Carbon replacing nitrogen (site 2 of 8) in ordered Sn0.5GeSi1.5N4 (#6) (6.25% C substitution) was studied in GGA-PBEsol, where its total magnetization of the cell equals 1 Bohr magnetons and its largest atomic spin magnetic moment equals 0.358 Bohr magnetons. Within rev-vdW-DF2, tellurium replacing bromine (site 3 of 3) in NbBr4 (#12) (12.5% Te substitution) (remark: doubtful: the moment doesn't fit the electron count, so bands are partly filled on this k-mesh) is found to have a total magnetization of the cell of 0.711 Bohr magnetons and a largest atomic spin magnetic moment of 0.226 Bohr magnetons.